Simulation summary

Within DFT (r2SCAN), NaBa3N (Pm-3m) is found to have a magnetic moment of 0.00 μ_B/atom.

Within optB86b-vdW, Ba₄Sb₅Br₂ (I4/mmm) is found to have a magnetic moment of 0.00 μ_B/atom.

Rb3AuGa8 (I-4m2) was studied in DFT (r2SCAN), where its magnetic moment equals 0.00 μ_B/atom.

Within DFT (r2SCAN), LiFe3NiP12 (R-3) is found to have a magnetic moment of 0.00 μ_B/atom.

Rb₂AgAsCl₆ (I4/m) was studied in r²SCAN+rVV10, where its magnetic moment equals 0.00 μ_B/atom.

CClOF₃ (Cm) was studied in rev-vdW-DF2, where its magnetic moment equals 0.00 μ_B/atom.

RbNaMg₂F₆ (Cmc2₁) was studied in DFT (r2SCAN), where its magnetic moment equals 0.00 μ_B/atom.

CsAg₂AuS₂ (C2/m) was studied in r²SCAN+rVV10, where its magnetic moment equals 0.00 μ_B/atom.